Calculated properties

RbCu₃BeAs₂ in Pnma was studied in a learned potential, which relaxed it where DFT didn't, where its MLIP-relaxed volume equals 17.81 Å³/atom, its ML-potential formation energy at its own relaxed geometry equals -0.214 eV/atom and its energy above hull (E_hull) from relaxation with only a machine learning interatomic potential equals 42 meV per atom.
Within r2SCAN+rVV10, LiY₂PS₂ in P-3m1 is found to have a mean atomic volume of 21.1 Å³/atom.
TiP-type zirconium monophosphide was studied in r2SCAN, where its density equals 5.42 g/cm³, its decomposition energy (negative if stable) equals -266 meV per atom, its cohesive energy Ec equals 6.10 eV/atom and its D(EF) equals 0.31 per eV per atom. As measured, it has a density of 5.57 g/cm³ (β, X-ray).
Within r2SCAN+D4, CdThBr₆ in P-31c is found to have a formation energy of -1.60 eV/atom.